crystal & symmetry & functional & result \\
\hline
Cl6 Lu1 Y1 & C2, #5 & PBE & harmonic average of the effective mass of holes over crystal directions 1.545 m0 \\
Al1 As1 Ga1 Sb1 & R3m, #160 & mBJ & calculated width of the largest electronic gap close to EF 1.121 eV; calculated energy gap between occupied and unoccupied states 1.121 eV \\